{"compound": "otherwise H-covered Ge(110)", "system": "reaction BCl3(g) → BCl2* + Cl* (dissociative adsorption) at two bonded surface atoms (bare Ge and bare Ge), 1.36 nm² cell", "method": "HSE06-D3(BJ)//r2SCAN+rVV10 with a ωB97M-V cluster correction", "remark": "r2SCAN+rVV10 missed its lab check on barriers; a barrierless path may exist", "energy barrier measured from the adsorbed state [eV]": 0.13, "apparent activation energy (TS relative to the separated reactants) [eV]": -0.33, "reverse barrier [eV]": 1.28, "overall barrier height, largest energy difference between any state and a later, higher one [eV]": 0.13}
{"compound": "α-cristobalite SiO2(101) with 4.9 single silanols per nm²", "system": "etch step (*NH)SiF(CH3)2 + HF(g) → *NH2 + SiF2(CH3)2(g) (HF breaking the last Si-N back bond), 1.63 nm² cell", "method": "RPBE//r2SCAN+rVV10", "remark": "r2SCAN+rVV10 missed its lab check on barriers", "activation energy E_a with respect to the adsorbed reactant state [eV]": 0.64, "E(TS) − E(separated reactants) [eV]": 0.52, "reverse barrier height measured from the adsorbed product state [eV]": 1.36}